r2SCAN+rVV10 run on orthorhombic ordered In0.75Ga0.25Se (Cmmm) finished: theoretical E_g = 0.00 eV